| crystal | symmetry | case | theory | remark | result |
|---|---|---|---|---|---|
| NiAs-type BaO | - | Sr_Ba | r2SCAN with HSE06 band edges | - | charge-state transition level (+/0) referenced to the VBM 0.38 eV; charge-state transition level (+/0) under the CBM 3.43 eV |
| (1 0 2) Cu2GaAlSe4 surface | #121 | terminated by Cu2GaAlSe4 over Cu2GaAlSe4, from the bulk band edges | HSE06 | - | IP 5.67 eV |
| (0 0 1) scheelite-type CaSeO4 surface | - | terminated by 2 O over CaSe, from the bulk band edges | r²SCAN | - | IP 8.11 eV |
| cotunnite-type PbBr2 | Pnma | (001) surface, ending in Br over Pb | r2SCAN+rVV10 | - | calculated band gap at the surface 3.28 eV |
| Ge | - | Ru_i, at the chemical potential limit most favorable to the defect | r2SCAN with HSE06 band edges | further charges may be stable | formation energy at the VBM for charge state +3 4.55 eV; formation energy at the VBM for charge state 0 3.98 eV; formation energy at the VBM for charge state -2 5.33 eV |
| AgHg2AlTe4 | I-42m | (110) surface, ending in half a plane of Hg over Te, from the bulk band edges | r2SCAN+rVV10 | - | IP 5.25 eV |
| AlN | - | V_N-Ca_Al associate | r²SCAN | - | association energy for Ca_Al^0 + V_N^2+ -> (Ca_Al-V_N)^2+ (isolated defects minus complex) 2.83 eV; association energy for Ca_Al^0 + V_N^+ -> (Ca_Al-V_N)^+ (isolated defects minus complex) 2.35 eV; association energy for Ca_Al^- + V_N^+ -> (Ca_Al-V_N)^0 (isolated defects minus complex) 1.68 eV; association energy for Ca_Al^- + V_N^0 -> (Ca_Al-V_N)^- (isolated defects minus complex) 1.28 eV; association energy for Ca_Al^- + V_N^- -> (Ca_Al-V_N)^2- (isolated defects minus complex) 0.84 eV |
| monoclinic ZrO2 | P21/c | Cl on O's site next to interstitial F | r²SCAN | - | charge-state transition level (2+/0) referenced to the VBM 0.68 eV; charge-state transition level (0/−) referenced to the VBM 4.16 eV |
| BiGeTe3 | P-31m | I on Te's site | r2SCAN+rVV10 with HSE06 band edges | - | charge-state transition level (+/−) referenced to the VBM 0.54 eV; charge-state transition level (+/−) under the CBM 0.21 eV |
| Cd2ZnSe3 | #44 | V_Cd | r2SCAN+rVV10 with HSE06 band edges | - | zero-phonon line for electron capture in charge state -1 0.84 eV; relaxation energy for electron capture in charge state -1 0.50 eV; mean phonon energy of the q → q − 1 electron-capture transition with q = -1 14 meV; lower bound on the Huang–Rhys factor S for electron capture in charge state -1 36.0; classical barrier height Eb for radiationless electron capture at defect charge -1 0.06 eV |
| corundum-type Mg4Ta2O9 | - | Al_Mg, 4d site at (1/3, 2/3, 0.31), at the chemical potential limit minimizing the defect formation energy | r2SCAN with HSE06 band edges | further charges may be stable | formation energy at the VBM for charge state +1 -3.77 eV; formation energy at the VBM for charge state 0 1.09 eV; formation energy at the VBM for charge state -1 7.06 eV |
| anorpiment (As2S3) | - | Cl_S, 2i site at (0.31, 0.78, 0.62) | r2SCAN+rVV10 with HSE06 band edges | - | charge-state transition level (+/0) referenced to the VBM 1.11 eV; charge-state transition level (+/0) under the CBM 1.53 eV; charge-state transition level (0/−) referenced to the VBM 1.44 eV; charge-state transition level (0/−) under the CBM 1.20 eV |